Computed values

hydroxylated m-HfO<sub>2</sub>(001) at a bridging OH coverage of 7.6 nm⁻², surface O atom (bonded to H and 2 Hf, and to Hf of the adsorbate; level with the adsorbate-free surface's top heavy atom) beside the adsorbed product of the step O-Hf(C5H5)(NMe2)2* + H2O → O-Hf(C5H5)(NMe2)(OH)* + HNMe2 (earlier: HfCp(NMe2)3 binds at O-H and loses NMe2 as HNMe2), coverage = 0.95/nm2 / PBEsol ΔSCF on r2SCAN+rVV10 geometries (remark: its lab check passed, but had no case like this; the product may have lower forms) / core-level O 1s binding energy (from the vacuum level of the adsorbate-free surface, calibrated to one measured line): 537.35 eV / core-level O 1s binding-energy shift (relative to the substrate's own line): 1.95 eV
α-cristobalite SiO<sub>2</sub>(101) slab with single (Q3) silanols at a coverage of 4.9 nm⁻², O atom (in C3H9O5Si; bonded to 2 O) of the adsorbed product of the step O-SiMe(OMe)2* + O3 → O-Si(OMe)2(OOOMe)* (earlier: SiMe(OMe)3 binds at O-H and loses OMe as MeOH), coverage = 0.61/nm2 / PBEsol ΔSCF on r2SCAN+rVV10 geometries (remark: its lab check passed, but had no case like this; the product may have lower forms; less sure, as electrons probably drifted into a level that the hole pulls down) / core-level O 1s binding energy (from the vacuum level of the adsorbate-free surface, calibrated to one measured line): 540.70 eV / core-level O 1s binding-energy shift (relative to the substrate's own line): 2.76 eV
amorphous Al<sub>2</sub>O<sub>3</sub> surface at a coverage of 7.2 OH per nm², O atom (bonded to H and P; donating an H bond to O) of intact adsorbed BuPO3H2, coverage = 0.45/nm2 / r2SCAN ΔSCF on r2SCAN+rVV10 geometries (remark: its lab check passed, but had no case like this; one small patch, and a learned potential made the glass; the surface is metastable, as it has a lower form) / core-level O 1s binding energy (from the vacuum level of the adsorbate-free surface, calibrated to one measured line): 538.00 eV / core-level O 1s binding-energy shift (relative to the substrate's own line): 1.97 eV / initial-state part of the O 1s shift (relative to the substrate's own line): 1.26 eV / final-state (screening) part of the O 1s shift (relative to the substrate's own line): 0.71 eV